compound & space group & case & method & remark & surface formation energy [J/m^2] \\
\hline
alpha-rhombohedral B & - & (10-11) facet, 12.0 Å film & LDA & - & 2.7 \\
CoAl2Si2 & C2/m, #12 & (010) facet, 7.3 Å film & LDA & doubtful: it includes the strain energy of another functional's geometry & 1.6 \\
Cu2HgSiS3Se & Cm, #8 & (010) facet, 15.5 Å film & HSE06 & - & 0.4 \\
TiNb2Ru3 & P-3m1, #164 & (10-10) facet, 15.2 Å film & PBEsol & doubtful: the cells may differ in a second way, such as a distortion that only some of them made, so their differences needn't come from the stated change & 2.5 \\
orthorhombic PtSi & Pnma & (110) surface, 9.1 Å film & PBEsol & - & 1.7 \\
YScMn2CSi2 & Cm, #8 & (010) facet, 3.7 Å film & PET-OMat-S (machine-learned potential) & - & 1.9 \\
La2Rh2In3 & C2/m, #12 & (100) facet, 4.7 Å film & N12 & doubtful: it includes the strain energy of another functional's geometry & 0.9 \\
MgLaCu & P-62m, #189 & (10-10) facet, 13.2 Å film & r²SCAN & - & 1.1 \\
Au2SnBi & Pmmn & (100) surface, 6.6 Å film & r²SCAN & - & 0.6 \\
Nb4SnC2P & P-6m2, #187 & (11-20) facet, 4.9 Å film & HSE06 & doubtful: it includes the strain energy of another functional's geometry & 2.3 \\
MnPtGe & P-6m2, #187 & (11-20) facet, 10.6 Å film & MACE-MPA-0 (machine-learned potential) & - & 1.3 \\
Cd4S3Te & Cm, #8 & (010) facet, 8.5 Å film & PET-MAD-S 1.6 (machine-learned potential) & - & 0.3 \\
Ti2NbZn & I4/mmm, #139 & (100) facet, 3.9 Å film & TM & doubtful: it includes the strain energy of another functional's geometry & 2.2 \\
Ba2CaB2S6 & C2/m, #12 & (100) facet, 9.9 Å film & SevenNet-l3i5 (machine-learned potential) & - & 0.4 \\
Sc2CuGa2 & C2/m, #12 & (010) facet, 6.2 Å film & PET-OMat-S (machine-learned potential) & - & 1.4 \\
Ti3Fe2Ga & P4/mmm, #123 & (101) facet, 8.3 Å film & r²SCAN & - & 2.4 \\